First-principles data

SiH3Cl(ads) → SiH2Cl(ads) + H(ads) on tetragonal MoSi2(112) (Si termination, Si precoverage 16.9 nm⁻²), 1.24 nm² cell | r2SCAN+rVV10//rev-vdW-DF2 (remark: the same calculation in rev-vdW-DF2 missed its lab check on clean surfaces' barriers; the layer has a lower arrangement that the search missed; the surface itself rearranges; counts from the reactant's rearranged layer) | apparent activation barrier, referenced to the gas-phase reactant: 0.05 eV | transition-state destabilization relative to the clean surface, both energies referenced to the gas (positive = less stable): 0.04 eV
W2C (P-31m), Ag migration by the vacancy mechanism, on W's site, paired with a vacancy of W | r2SCAN (remark: not checked against measurements; activation energies built on it missed their lab check) | diffusion barrier along [001]: 3.26 eV | upper limit on the migration energy for diffusion in all three dimensions: 3.37 eV | maximum saddle-point energy of the dopant-moving jumps, with the lowest dopant–vacancy pair as zero: 2.43 eV
amorphous In2O3 (a-In2O3), In atom (bonded to 6 O; 2.84 Å from the defect) at interstitial H (charge -1; as a hydroxyl; nearest metals In at 2.6 Å, In at 2.7 Å, In at 2.8 Å, In at 2.8 Å and In at 3.1 Å) | HSE06 on r2SCAN geometries (remark: such values missed their lab check, which had only other elements; a learned potential made the glass; it may ionize in a larger cell; metals trap two of the electrons, and in HSE06 such forms are almost never as stable as charge +1; includes a lasting rearrangement of the glass) | ¹¹⁵In quadrupolar coupling constant C_Q: -196 MHz
bare W(110), ordered monolayer of the phosphonic acid C10H6F17O3P (R-PO(OH)2 → RPO3H* + ½ H2, R = 1H,1H,2H,2H-perfluorodecyl), 2.36 molecules per nm², 1 per cell | rev-vdW-DF2 (remark: this kind of calculation missed its lab check; such changes were mostly too negative) | work function difference (coated minus uncoated): -1.88 eV